Crystal & Space group & Case & Method & Remark & Result \\
\hline
tetragonal perovskite BaTiO₃ & - & tantalum-for-titanium substitution & DD-RSH-CAM & the perfect host is probably unstable at 0 K & nearest-neighbour distance dNN of Ta (neighbour: O), charge +1 1.89 Å; off-center displacement of Ta (charge state +1) 0.09 Å; nearest-neighbour distance dNN of Ta (neighbour: O), charge 0 1.92 Å; off-center displacement of Ta (charge state 0) 0.12 Å \\
rhombohedral YOF & R-3m & Ta on Y's site & r2SCAN & this charge state isn't settled & nearest-neighbour distance dNN of Ta (neighbour: O), charge -2 2.05 Å; off-center displacement of Ta (charge state -2) 0.53 Å \\
alpha-Al2O3 & R-3c & interstitial Ta & r2SCAN & - & nearest-neighbour distance dNN of Ta (neighbour: O), charge +3 1.89 Å; nearest-neighbour distance dNN of Ta (neighbour: O), charge +1 2.15 Å; nearest-neighbour distance dNN of Ta (neighbour: O), charge 0 2.17 Å; nearest-neighbour distance dNN of Ta (neighbour: O), charge -2 2.17 Å; nearest-neighbour distance dNN of Ta (neighbour: O), charge -3 2.20 Å \\
copper oxide Cu₂O & Pn3̄m & tantalum-for-copper substitution & r2SCAN & - & nearest-neighbour distance dNN of Ta (neighbour: O), charge -2 1.81 Å; off-center displacement of Ta (charge state -2) 0.18 Å \\
ferroelectric orthorhombic HfO₂ & - & tantalum-for-hafnium substitution & HSE06 & - & nearest-neighbour distance dNN of Ta (neighbour: O), charge -3 2.02 Å; off-center displacement of Ta (charge state -3) 0.72 Å; nearest-neighbour distance dNN of Ta (neighbour: O), charge -5 2.07 Å; off-center displacement of Ta (charge state -5) 0.67 Å \\
α-quartz GeO2 & P3121 & interstitial Ta & HSE06 & this charge state isn't settled & nearest-neighbour distance dNN of Ta (neighbour: O), charge +5 1.79 Å \\
tetragonal PbTiO3 & P4mm & Ta on Pb's site & HSE06 & this charge state isn't settled & nearest-neighbour distance dNN of Ta (neighbour: O), charge +3 2.04 Å; off-center displacement of Ta (charge state +3) 0.27 Å; nearest-neighbour distance dNN of Ta (neighbour: O), charge +2 2.11 Å; off-center displacement of Ta (charge state +2) 0.26 Å \\
rhombohedral LiNbO₃ & R3c & tantalum-for-lithium substitution & DD-RSH-CAM & this charge state isn't settled & nearest-neighbour distance dNN of Ta (neighbour: O), charge +4 1.92 Å; off-center displacement of Ta (charge state +4) 0.06 Å; nearest-neighbour distance dNN of Ta (neighbour: O), charge +3 1.92 Å; off-center displacement of Ta (charge state +3) 0.09 Å; nearest-neighbour distance dNN of Ta (neighbour: O), charge +2 2.03 Å; off-center displacement of Ta (charge state +2) 1.65 Å \\
YAG (Y₃Al₅O₁₂) & Ia3̄d & tantalum in an interstitial position & r2SCAN & - & nearest-neighbour distance dNN of Ta (neighbour: O), charge +5 1.85 Å; nearest-neighbour distance dNN of Ta (neighbour: O), charge +4 1.86 Å; nearest-neighbour distance dNN of Ta (neighbour: O), charge +3 1.94 Å; nearest-neighbour distance dNN of Ta (neighbour: O), charge +2 1.89 Å; nearest-neighbour distance dNN of Ta (neighbour: O), charge -1 2.16 Å \\
α-SnO & P4/nmm & tantalum in an interstitial position & r²SCAN+rVV10 & this charge state isn't settled & nearest-neighbour distance dNN of Ta (neighbour: O), charge +1 1.97 Å \\
zincite (ZnO) & - & tantalum in an interstitial position & r2SCAN & this charge state isn't settled & nearest-neighbour distance dNN of Ta (neighbour: O), charge +5 1.95 Å \\
wurtzite BeO & P63mc & Ta on Be's site & r2SCAN & - & nearest-neighbour distance dNN of Ta (neighbour: O), charge +3 1.85 Å; off-center displacement of Ta (charge state +3) 0.20 Å; nearest-neighbour distance dNN of Ta (neighbour: O), charge +2 1.86 Å; off-center displacement of Ta (charge state +2) 0.27 Å; nearest-neighbour distance dNN of Ta (neighbour: O), charge +1 1.96 Å; off-center displacement of Ta (charge state +1) 0.23 Å \\
beta-Ga₂O₃ & - & tantalum in an interstitial position & HSE06 & this charge state isn't settled & nearest-neighbour distance dNN of Ta (neighbour: O), charge +5 1.97 Å; nearest-neighbour distance dNN of Ta (neighbour: O), charge +3 1.90 Å \\
B-Nb2O5 & C2/c & Ta on Nb's site & r2SCAN & this charge state isn't settled & nearest-neighbour distance dNN of Ta (neighbour: O), charge +2 1.84 Å; off-center displacement of Ta (charge state +2) 0.16 Å \\
rutile SnO₂ & - & tantalum in an interstitial position & DD-RSH-CAM & - & nearest-neighbour distance dNN of Ta (neighbour: O), charge +5 1.87 Å; nearest-neighbour distance dNN of Ta (neighbour: O), charge +3 1.87 Å \\
C-type Dy₂O₃ & - & tantalum-for-dysprosium substitution, on the 24d site with 6 O neighbours at a mean 2.28 Å & DD-RSH-CAM & - & nearest-neighbour distance dNN of Ta (neighbour: O), charge +2 1.96 Å; off-center displacement of Ta (charge state +2) 0.02 Å; nearest-neighbour distance dNN of Ta (neighbour: O), charge +1 1.99 Å; off-center displacement of Ta (charge state +1) 0.04 Å; nearest-neighbour distance dNN of Ta (neighbour: O), charge 0 1.95 Å; off-center displacement of Ta (charge state 0) 0.54 Å \\
ordered Hf₀.₅Zr₀.₅O₂ & Cmmm & tantalum-for-zirconium substitution & HSE06 & this charge state isn't settled & nearest-neighbour distance dNN of Ta (neighbour: O), charge 0 2.02 Å; off-center displacement of Ta (charge state 0) 0.00 Å; nearest-neighbour distance dNN of Ta (neighbour: O), charge -2 1.99 Å; off-center displacement of Ta (charge state -2) 0.23 Å; nearest-neighbour distance dNN of Ta (neighbour: O), charge -3 1.99 Å; off-center displacement of Ta (charge state -3) 0.26 Å \\